Computed values

Within r2SCAN meta-GGA, B2 CoGa (+1.6% uniaxial strain along [111]) is found to have a density of states within about 0.2 eV of the Fermi level of 0.522 states/eV per atom, a mean Fermi velocity of 2.600 10⁵ m/s, an energy relative to the unstrained cell of 2.020 meV/atom and a uniaxial stress, positive in tension of 4.435 GPa.